{"compound": "Pb2Be4S3Se3", "space_group": "P3m1", "method": "DFT (r2SCAN)", "lowest q = 0 optical phonon frequency ν_opt (minus sign if imaginary) [1/cm]": -31.66}
{"compound": "MnFeNiGa", "space_group": "F-43m", "system": "at 5 GPa", "method": "PBEsol+DMFT", "largest screened d-shell local moment in the paramagnetic phase [μ_B]": 3.078, "largest instantaneous d-shell moment m_inst [μ_B]": 3.343}
{"compound": "aluminum monoxycarbide", "space_group": "I-42d", "method": "DFT (LDA)", "direction-averaged hole mass m_h (harmonic mean) [m_e]": 1.287}
{"compound": "In4AlN3Sb2", "space_group": "Cm", "method": "DFT (r2SCAN)", "mean atomic volume [A^3/atom]": 21.0}